Computed values

When the reaction O-H* + MoF6 → O-MoF5* + HF at a full inhibitor layer of butylphosphonic acid (bound by BuPO3H2 + OH* → PC4H10O3* + H2O; 3.4 per nm²), less one molecule per cell, on a-SiO$_2$ with a surface OH coverage of 4.1 per nm² (1.45 nm² cell) is calculated with optB88-vdW//r2SCAN+rVV10 (remark: not checked against measurements; an unconfirmed saddle; one patch of a glass that a learned potential made; the slab has a lower form), the transition-state energy relative to the separated reactants is 0.28 eV and the activation energy E$_a$ referenced to the adsorbed state is 1.38 eV.
When the reaction [C5H7O2]* + Hf(OtBu)4 → OtBu* + [C5H7O2]Hf(OtBu)3* (Hf(OtBu)4 = tetrakis(tert-butoxo)hafnium) at a full inhibitor layer of acetylacetone (enol) (bound by Hacac → C5H7O2* + ½ H2; 2.7 per nm²) on pristine W(110) (1.48 nm² cell) is calculated with rev-vdW-DF2//r2SCAN+rVV10 (remark: not checked against measurements; from a constrained structure, not a true saddle), the transition-state energy relative to the separated reactants is 5.22 eV and the activation energy E$_a$ referenced to the adsorbed state is 5.93 eV.
We ran optB88-vdW//r2SCAN+rVV10 on the reaction [C4H9S]* + RuCp2 → C5H5* + [C4H9S]Ru(C5H5) (RuCp2 = bis(cyclopentadienyl)ruthenium) at a full inhibitor layer of butanethiol (bound by BuSH → C4H9S* + ½ H2; 5.7 per nm²), less one molecule per cell, on bare Ru(0001) (1.57 nm² cell) (remark: not checked against measurements; includes a rearrangement of the surface; the top may be a constrained point on the way into the layer) and found that its transition-state energy relative to the separated reactants is 2.04 eV.
We ran r2SCAN+rVV10 on the etch step (*N)SiF3 + HF(g) + NH3(g) → *NH + NH3(g) + SiF4(g) (HF breaking the last Si-N back bond, with NH3 as the proton's relay; once the site has reacted with 2 HF) on β-Si$_3$N$_4$(0001) surface with 6.0 OH groups and 6.0 NH groups per nm² (1.50 nm² cell) (remark: this method missed its lab check on barriers; the surface is metastable, as it has a lower form) and found that its transition-state energy relative to the separated reactants is -0.47 eV, its E$_a$,rev (from an intermediate) is 1.59 eV and its ΔE$_{overall}$ (maximum of later-state minus earlier-state energy, incl. desorption) is 1.45 eV.
When the reaction HfCl4 → HfCl3* + Cl* at a full inhibitor layer of 3-hexyne (bound by hexyne + H* → C6H11*; 2.5 per nm²) on a-HfO$_2$ with a surface OH coverage of 6.7 per nm² (1.19 nm² cell) is calculated with HSE06-D3(BJ)//r2SCAN+rVV10 (remark: not checked against measurements; a lower path may exist; includes a rearrangement of the surface; one patch of a glass that a learned potential made; the top may be a constrained point on the way into the layer), the transition-state energy relative to the separated reactants is -0.12 eV and the ΔE$_{TS}$ = E$_{TS}$(with inhibitor) − E$_{TS}$(without inhibitor), best site on each surface is 2.24 eV.
We ran r2SCAN+rVV10 on the reaction Mo(C6H6)2 → Mo(C6H6)* + C6H6 at a full inhibitor layer of aniline (bound by aniline + OH* → C6H6N* + H2O; 4.5 per nm²) on a-Al$_2$O$_3$ with a surface OH coverage of 7.2 per nm² (1.11 nm² cell) (remark: not checked against measurements; a structure isn't fully relaxed; a surface atom is drawn up, over an unknown barrier; from a constrained structure, not a true saddle; one patch of a glass that a learned potential made; the slab has a lower form) and found that its transition-state energy relative to the separated reactants is 9.08 eV, its activation energy E$_a$ referenced to the adsorbed state is 9.67 eV and its ΔE$_{TS}$ = E$_{TS}$(with inhibitor) − E$_{TS}$(without inhibitor), best site on each surface is 8.17 eV.